Computed values

Q: What does r2SCAN meta-GGA give for melilite-type MnO7Si2Sr2?
A: The largest altermagnetic band splitting is 0.00 eV, the avg. altermagnetic splitting ΔE_avg is 0.000 eV and the energy of the lowest non-altermagnetic order relative to the lowest altermagnetic order is 0.0 meV per magnetic atom.

Task: estimate the r2SCAN meta-GGA result for BiGdO3 [Pnma].
Answer: largest altermagnetic band splitting 0.06 eV, avg. altermagnetic splitting ΔE_avg 0.007 eV and energy of the lowest non-altermagnetic order relative to the lowest altermagnetic order 0.1 meV per magnetic atom

Q: What does r2SCAN meta-GGA give for YFeO3 [R-3c]?
A: The largest altermagnetic band splitting is 0.08 eV, the avg. altermagnetic splitting ΔE_avg is 0.017 eV and the energy of the lowest non-altermagnetic order relative to the lowest altermagnetic order is 85.8 meV per magnetic atom.

Q: What does r2SCAN+U give for Co3F4O2 [P21/c]?
A: The largest altermagnetic band splitting is 0.20 eV, the avg. altermagnetic splitting ΔE_avg is 0.036 eV and the energy of the lowest non-altermagnetic order relative to the lowest altermagnetic order is 12.2 meV per magnetic atom.

Q: What does r2SCAN+U give for NiO3Te [Pnma]?
A: The largest altermagnetic band splitting is 0.11 eV, the avg. altermagnetic splitting ΔE_avg is 0.029 eV and the energy of the lowest non-altermagnetic order relative to the lowest altermagnetic order is 3.0 meV per magnetic atom.

Task: estimate the r2SCAN+U result for CoFO [Pmn21].
Answer: largest altermagnetic band splitting 0.28 eV, avg. altermagnetic splitting ΔE_avg 0.066 eV and energy of the lowest non-altermagnetic order relative to the lowest altermagnetic order 17.5 meV per magnetic atom

Task: estimate the r2SCAN meta-GGA result for Ca2MoO4 [Pbca].
Answer: largest altermagnetic band splitting 0.13 eV, avg. altermagnetic splitting ΔE_avg 0.029 eV and energy of the lowest non-altermagnetic order relative to the lowest altermagnetic order 0.0 meV per magnetic atom